DFT results

Calculations on rhombohedral Li$_{2}$SiSO$_{6}$ (space group #146) with PBEsol yield a heat of formation of -1.94 eV per atom. With optB88-vdW, we obtain for cubic CsNbN$_{2}$ (space group #227) a heat of formation of -1.29 eV per atom. With r²SCAN, we obtain for trigonal Ti$_{3}$MoIr$_{2}$ (space group #164) (remark: doubtful: it includes the strain energy of another functional's geometry) a heat of formation of -0.85 eV per atom. Calculations on triclinic C$_{24}$H$_{12}$Br$_{6}$ (space group #2) with vdW-DF-C09 (remark: doubtful: it includes the strain energy of another functional's geometry) yield a heat of formation of 0.23 eV per atom. With rev-vdW-DF2, we obtain for ZrPtS3Se (space group Pm) a heat of formation of -0.98 eV per atom. With HSE06, we obtain for tetragonal Bi$_{2}$LaAlO$_{6}$ (space group #123) (remark: doubtful: it includes the strain energy of another functional's geometry) a heat of formation of -1.55 eV per atom. With PET-OMAD-S (machine-learned potential), we obtain for rhombohedral Rb$_{4}$BeAsP (space group #160) a heat of formation of -0.34 eV per atom. With r²SCAN, we obtain for orthorhombic NaKMg$_{2}$BiSb (space group #39) a heat of formation of -0.62 eV per atom. Calculations on La2InO2 (space group I4/mmm) with r²SCAN yield a heat of formation of -2.68 eV per atom. With SevenNet-0 (machine-learned potential), we obtain for orthorhombic TaV$_{3}$Ir$_{2}$Co$_{4}$ (space group #26) a heat of formation of -0.24 eV per atom. Calculations on cubic Ti$_{3}$GeO (space group #221) with MS-B86bl (remark: doubtful) yield a heat of formation of -1.19 eV per atom. With LDA, we obtain for MnAl2 (space group P4/mmm) (remark: doubtful) a heat of formation of -0.19 eV per atom. Calculations on orthorhombic CoPS (cobalt phosphosulfide) (space group #29) with PBEsol yield a heat of formation of -0.72 eV per atom. With r²SCAN, we obtain for AgYTe2 (space group I-42d) a heat of formation of -0.91 eV per atom. Calculations on As2Te3 (space group C2/m) with r²SCAN (remark: doubtful: it includes the strain energy of another functional's geometry) yield a heat of formation of 0.02 eV per atom. Measurements on As2Te3 (monoclinic, C2/m) find a formation enthalpy of -37.7 kJ/mol (298.15 K). Calculations on Zr2FeIr2CoGa2 (space group P-4m2) with PBEsol yield a heat of formation of -0.57 eV per atom. With RPA@r2SCAN, we obtain for tetragonal SrAg$_{2}$S$_{2}$ (space group #139) (remark: doubtful: it includes the strain energy of another functional's geometry) a heat of formation of -1.00 eV per atom. Calculations on trigonal HfZrSnSe$_{6}$ (space group #156) with PBEsol yield a heat of formation of -0.76 eV per atom. With PBEsol, we obtain for trigonal CsMnNiCl$_{6}$ (space group #149) a heat of formation of -1.13 eV per atom. Calculations on orthorhombic Ta$_{4}$W$_{3}$Ru (space group #69) with MACE-MPA-0 (machine-learned potential) yield a heat of formation of -0.20 eV per atom. Calculations on tetragonal FeNiLi$_{2}$ (space group #99) with PET-OMat-S (machine-learned potential) yield a heat of formation of 0.10 eV per atom. Calculations on orthorhombic TaCoPtAl$_{5}$ (space group #25) with HSE06 yield a heat of formation of -0.46 eV per atom. With MACE-MPA-0 (machine-learned potential), we obtain for orthorhombic Mo$_{2}$IrCo$_{5}$ (space group #38) a heat of formation of -0.09 eV per atom. Calculations on orthorhombic TaMnIrNi (space group #47) with HSE06 (remark: doubtful: it includes the strain energy of another functional's geometry) yield a heat of formation of -0.28 eV per atom.